Simulation summary

1. LaAl12O19 [P63mc, no. 186], (10-11) facet, terminated by La over 2 O, 3 O (out of 5 O), 3 Al (out of Al3O2), Al (out of AlO), Al (out of AlO), AlO4 (out of Al2O4) and 2 O: r2SCAN work function Φ 3.44 eV
2. ordered Sc1.5Al0.5N [P63/mmc, no. 194], (0001) facet, terminated by Sc over N: r2SCAN work function Φ 4.58 eV